First-principles data

Within r2SCAN+rVV10, the (110) Ra2Ir surface (Fm-3m) is found to have a surface formation energy of 0.60 J m-2.
a diamond (C) crystal grown at a temperature of 1700 °C with 10^19.65 boron atoms per cubic centimeter was studied in HSE (25% exact exchange, 33% in cubic BN) defect energies in mass action (remark: an upper limit), where its log10 of the compensating charge concentration in cm⁻³ equals 12.